Computed values

| Compound | Space group | Functional | Cell volume per atom [A^3/atom] |
|---|---|---|---|
| In2GaAs3 | I-4m2 | PET-MAD-S 1.6 (machine-learned potential) | 27 |
| CdZn3S3Se | R3m | PET-OMat-S (machine-learned potential) | 22 |